DFT results

Crystal; Space group; Case; Theory; Result
MgHgSe2; P1; Sb replacing Hg (site 1 of 2), 1-in-8 replacement; PET-OMat-S+D3(BJ) (machine-learned potential); substitution energy E_sub 0.7 eV
NiCo3Al4; Cmmm; -; BEEF-vdW; DOS within ~0.4 eV of E_F 0.560 states/eV per atom
Nb4Pd5Pt; Amm2; -; SevenNet-0 (machine-learned potential); elastic Debye temperature θ_D 219.0 K
CaMgGe; Pnma; (100) surface, 18.5 Å film; HSE03+SOC; ionization potential (IP) 2.2 eV